Compound  Space group  System  Theory  Remark  Result
cubic Fe₄Ti₃Si  Im3̄m  -  HSE  -  density of states within about 0.2 eV of the Fermi energy 0.059 states/eV per atom
rhombohedral Au₂Al₂C₃  R3m  external pressure of 4.5 GPa  r²SCAN  -  cell volume per atom 13 A^3/atom
C30H36Br2N2S4  P-1  -  LAK  -  computed smallest valence-to-conduction band gap at the same k-point 0.731 eV
PdAg5  Cmmm  -  GGA-PBEsol  -  formation energy 0.0 eV/atom
TiPd3  Pmmn  -1.5% biaxial strain in the (001) plane  GGA-PBEsol  -  energy difference ΔE with respect to the unstrained lattice 7.212 meV per atom; average in-plane normal stress (+ tensile, − compressive) -5.144 GPa
triclinic C₂H₇N₃S₂  P1̄  -  rVV10  -  incompressibility 24 GPa
monoclinic Ti₂Zr₂Se₇Te  Pm  -  r²SCAN+D3(BJ)  -  density 5.419 g cm⁻³; average nearest-neighbour interatomic distance 2.605 angstrom; lattice parameter along the a axis 6.403 angstrom; b 3.694 angstrom; unit cell dimension c 12.42 angstrom; interaxial angle β in the conventional cell 90.08 degrees
cubic MgAuSb  F4̄3m  +2% biaxial strain in (001), no Poisson relaxation  TM  -  density of states within about 0.2 eV of the Fermi energy 0.184 states/eV per atom; mean Fermi velocity ⟨vF⟩ 6.689 10⁵ m/s; energy difference ΔE with respect to the unstrained lattice 9.060 meV per atom; average in-plane normal stress (+ tensile, − compressive) 3.117 GPa
orthorhombic Ag₂In₂GaSn₃  C222  biaxially strained by -1% in the (100) plane  HSEsol  doubtful: it relaxed to a cell whose proportions differ from the given one's by over 8%  computed band gap 0.0 eV
tetragonal In₄GaSb₅  I4̄  -  HSE  -  cell volume per atom 34 A^3/atom
CsK2RhO2  I4/mmm  -  HSE  -  magnetization M 0.3 μB/atom
CaInI3  P21/m  -  r²SCAN+rVV10  -  density 4.355 g cm⁻³; average nearest-neighbour interatomic distance 3.149 angstrom; lattice parameter along the a axis 9.204 angstrom; b 4.572 angstrom; unit cell dimension c 9.776 angstrom; interaxial angle β in the conventional cell 96.84 degrees